Computed values

1. CS₄Sc₅ (I4/m): phonons alone in r2SCAN, at 300 K mean free path of electrons at 300 K in r2SCAN 5.8 nm
2. Cu3Au-type InZr₃: phonons alone in r2SCAN, at 300 K mean free path of electrons at 300 K in r2SCAN 4.6 nm